At the r2SCAN meta-GGA level, the Cl–N complex (Cl_O–N_O) in cuprite (Cu2O) (defect charge of 0) (remark: such values missed their lab check, which had only other elements) shows an initial-state Cu 2p binding-energy shift from the perfect crystal (one atom 5.2 Å from the defect's centre) of 0.17 eV and an initial-state Cu 2p binding-energy shift from the perfect crystal (one atom 5.7 Å from the defect's centre) of 0.19 eV.